{"formula": "non-crystalline Al2O3 with 7.2 surface OH groups per square nanometer", "case": "reaction O-H* + MoO2Cl2 → O-MoO2Cl* + HCl at a full inhibitor layer of tris(dimethylamino)(methyl)silane (bound by SiMe(NMe2)3 + H* → SiC5H15N2* + C2H7N; 1.8 per nm²), less one molecule per cell,, lateral cell area: 1.11 nm²", "xc": "HSE06-D3(BJ)//r2SCAN+rVV10", "remark": "not checked against measurements; one patch of a glass that a learned potential made; other bonds change too; the slab has a lower form", "transition-state energy relative to the separated reactants [eV]": -1.06, "activation energy from the adsorbed state [eV]": 0.48, "ΔE_rxn (separated reactants → adsorbed products) [eV]": -1.62, "E(separated products) − E(separated reactants) [eV]": -0.91}
{"formula": "(Mg, Zr) co-doped layered hexagonal AlN with 25% Mg and 25% Zr on the cation sites, layers held flat", "case": "zero pressure, one Al24Mg12Zr12N48 SQS", "xc": "r2SCAN+rVV10", "effective coordination number of aluminum": 4.3, "average bond length of Al [angstrom]": 1.971, "effective coordination number of magnesium": 4.7, "average bond length of Mg [angstrom]": 2.126, "effective coordination number of zirconium": 4.7, "average bond length of Zr [angstrom]": 2.108}
{"formula": "Br2 on Si(100)(2×1) with a single OH and a single H on each dimer, the OH groups aligned on one side of the row", "case": "coverage 0.85 per nm², reacted: split into 2 × Br (on Si), 1 Br-Br bond opened", "xc": "HSE06-D3//r2SCAN+rVV10", "remark": "not checked against measurements; other products may be lower", "reactive adsorption energy E_ads vs. gas-phase adsorbate (more negative = stronger binding) [eV]": -2.94}
{"formula": "the reaction AlBrI3* → AlBrI2* + I* on Al-terminated γ-TiAl(110)", "xc": "harmonic transition-state theory on optB88-vdW//rev-vdW-DF2", "remark": "the same calculation in rev-vdW-DF2 missed its lab check on barriers", "log10 k_fwd (s⁻¹) at 200 °C": 12.0, "log10 k_fwd (s⁻¹) at 300 °C": 12.0, "log10 k_fwd (s⁻¹) at 400 °C": 12.0, "log10 of the site-normalized backward rate constant in s⁻¹ at unit coverages, 300 °C": 6.1}
{"formula": "gaseous TaF2(NH2)", "case": "name: amidodifluorotantalum", "xc": "CCSD(T)//ωB97X-D3(BJ)", "remark": "not checked against measurements", "vertical ionization energy [eV]": 7.24, "adiabatic ionization potential [eV]": 7.19, "adiabatic electron affinity (EA_a) [eV]": 0.65, "negative-ion vertical detachment energy [eV]": 0.98}
{"formula": "amorphous oxide of In and Zn in the atomic ratio 1:3", "case": "H atom (of a hydroxyl; nearest O at 0.988 and 2.70 Å; its O has Zn at 2.07 Å (which has 4 O), Zn at 2.13 Å (4 O), Zn at 2.24 Å (4 O)) at interstitial H (charge -1; as a hydroxyl; nearest metals Zn at 2.2 Å, Zn at 2.4 Å, Zn at 2.4 Å, Zn at 2.4 Å and Zn at 2.4 Å)", "xc": "HSE06 on r2SCAN geometries", "remark": "such values missed their lab check, which had only other elements; a learned potential made the glass; it may ionize in a larger cell; metals trap two of the electrons, and in HSE06 such forms are almost never as stable as charge +1", "²H QCC (C_Q) [MHz]": 0.241, "quadrupolar asymmetry": 0.02}
{"formula": "Al3Zr", "sg": "Pm-3m", "case": "randomly placed Al atoms on Zr sites, 5.8 per 100 lattice sites, or 23% of the Zr sites, atoms at rest, averaged over directions", "xc": "PBEsol + Kubo-Greenwood", "remark": "not checked against measurements", "residual (zero-temperature) resistivity [micro-ohm cm]": 60.0, "residual electrical resistivity normalized by defect concentration [μΩ cm per % of sites]": 10}
{"formula": "ZnGaInO4", "sg": "P2/m", "case": "Co incorporated on the Ga sublattice, Ga and Zn ordered in rows, charge 0, spin 2, about Cs symmetry, nucleus: O with 1 Ga at 1.88 Å, 2 Zn at 1.97 Å and 1 Co at 2.16 Å, 2.16 Å from the atom with the most spin", "xc": "PBEsol on HSE06 geometries", "isotropic ¹⁷O hyperfine constant A_iso [MHz]": -9.22, "uniaxial hyperfine constant b of the oxygen-17 nucleus (A∥ = a + 2b) [MHz]": -3.99, "net unpaired spin inside the atomic Voronoi polyhedron [electrons]": 0.085}